Compound & Space group & System & Method & Remark & Result \\
\hline
trigonal MgO3Zn2 (10-10) surface & P-3m1, #164 & 5.2 Å film & HSE & - & conduction band minimum below the vacuum level 4.50 eV \\
monoclinic Al3In5PSb7 & Pm, #6 & neutral indium monovacancy (V_In) (site 4 of 5), 32-atom cell, from the pure elements & HSE & doubtful: it includes the strain energy of another functional's geometry & defect formation energy 3.42 eV \\
rhombohedral Ir2La3 & R-3, #148 & strontium dopant on a lanthanum site (Sr_La) (10-fold site), 5.56% Sr & r2SCAN+SOC & - & D(E) averaged from about 0.4 eV below to about 0.4 eV above E_F 0.717 states/eV per atom \\
tetragonal Ag2AlPd2 & I4/mmm, #139 & - & HSE & doubtful: it includes the strain energy of another functional's geometry & enthalpy of formation -0.60 eV per atom \\
MgSnSi2O6 & R3 & sheet, 2 layers & r2SCAN+rVV10 & doubtful & harmonic average of the effective mass of holes over crystal directions 8.252 m_e \\
monoclinic FSeTl3 (010) surface & P2_1/m, #11 & 8.4 Å film & HSE & - & calculated VBM–CBM gap 2.26 eV \\
monoclinic SSe5Sn6 & C2/m, #12 & - & GGA-PBEsol & - & lowest Γ-point phonon frequency excluding acoustic modes (imaginary reported as negative) 19.30 cm⁻¹ \\
monoclinic AsIn3NSb & Cm, #8 & - & DFT-LDA & doubtful: it includes the strain energy of another functional's geometry & enthalpy of formation -0.08 eV per atom \\
CeRu4Sn6 & I-42m & - & HSE & - & calculated VBM–CBM gap 0.18 eV \\
VPt4 & I4/m & - & GGA-PBEsol & - & enthalpy of formation -0.38 eV per atom \\
NiCuAl & Cmcm & (001) surface, 3.8 Å film & HSE & doubtful & D(E) averaged from about 0.2 eV below to about 0.2 eV above E_F 0.381 states/eV per atom \\
rhombohedral Al5As3Ga2P4 & R3m, #160 & neutral aluminum monovacancy (V_Al) (site 1 of 5), 42-atom cell, from the pure elements & r²SCAN & - & defect formation energy 5.41 eV \\
trigonal Al3Pt2 & P-3m1, #164 & - & vdW-DF2 & - & D(E) averaged from about 0.4 eV below to about 0.4 eV above E_F 0.215 states/eV per atom \\
tetragonal BiPd6Zr & P4/mmm, #123 & neutral palladium-on-bismuth antisite defect (Pd_Bi), 32-atom cell & DFT-LDA & - & D(E) averaged from about 0.4 eV below to about 0.4 eV above E_F 0.434 states/eV per atom \\
famatinite Cu3S4Sb & I-42m, #121 & lithium dopant on an antimony site (Li_Sb), 1 in 4 & r²SCAN & - & energy of substitution -0.63 eV \\
orthorhombic GeO8TiZr2 & Imm2, #44 & - & HISS & - & calculated smallest direct gap 4.632 eV \\